Q: What does SevenNet-0+D3(BJ) (machine-learned potential) give for C₁₁H₂₀N₂S₃ (space group P1, triclinic) (remark: without LO-TO splitting)?
A: The top zone-centre optical mode is 3061 cm⁻¹.